{"compound": "amorphous SiO2 with 4.1×10¹⁴ OH/cm²", "system": "bis(2,4-dimethylpentadienyl)ruthenium adsorbed on a full inhibitor layer of (dimethylamino)trimethylsilane (bound by SiMe3(NMe2) + H* → SiC3H9* + C2H7N; 2.8 per nm²), less one molecule per cell,, surface cell area 1.45 nm²", "method": "r2SCAN+rVV10", "remark": "not checked against measurements; one patch of a glass that a learned potential made; the slab has a lower form", "energy of molecular adsorption, with negative values meaning bound [eV]": -0.75}